| Crystal | Symmetry | Case | Method | Remark | Result |
|---|---|---|---|---|---|
| geikielite (magnesium titanate) | R-3, no. 148 | titanium-site antimony | r²SCAN, against HSE06's band edges | - | defect's donor level, below the conduction-band bottom 1.00 eV; defect's deepest level, from the nearer band edge 1.00 eV |
| Ag2CdSiS4 | I-42m, no. 121 | silver-site platinum | r²SCAN, against HSE06's band edges | - | defect's donor level, below the conduction-band bottom 1.36 eV; defect's acceptor level, above the valence-band top 1.33 eV; defect's deepest level, from the nearer band edge 0.77 eV; peak of the defect's emission 0.78 eV; defect's classical barrier to capture 0.27 eV |
| MgHgSi2P4 | I-4 | interstitial S | r²SCAN, against HSE06's band edges | - | defect's donor level, below the conduction-band bottom 1.78 eV; defect's deepest level, from the nearer band edge 0.42 eV |
| As2Te2Se | R-3m | interstitial Zn | r²SCAN+rVV10, against HSE06's band edges | relaxed again to a volume 8% larger than its try's | defect's donor level, below the conduction-band bottom 0.49 eV; defect's deepest level, from the nearer band edge 0.33 eV |